Calculated properties

Crystal, Space group, Case, Theory, Result
hexagonal TaSi2, -, (10-13) facet, r²SCAN, surface energy γ 2.32 J/m2
tetragonal In2PtMo3Nb6, P42/mmc, -, r²SCAN, shear modulus 61 GPa; Young's modulus E 166 GPa
tetragonal Pd3SeS2, P42/mmc, -, r2SCAN+rVV10, formation enthalpy -0.40 eV per atom
cubic InTe3, Im-3m, (211) facet, r2SCAN+rVV10, surface energy γ 0.31 J/m2
ZnNb4S8, F-43m, -, r2SCAN+rVV10, crystallographic density D_x 4.62 g/cm³; signed distance to the hull of all other phases (positive above) 38 meV/atom; crystal binding energy relative to isolated atoms 5.30 eV per atom
KNa3PbGe3, P-43n, temperature: 300, "Boltzmann equation in PET-MAD, on a structure that the potential relaxed and DFT didn't", MLIP-BTE average phonon linewidth normalized by frequency at 300 K 10.64 %
monoclinic CuPbTlSiO4, P21/c, -, r2SCAN+U, calculated bandgap 2.16 eV
monoclinic Ti4O5F, C2, -, r²SCAN, volume per atom 10.6 Å³/atom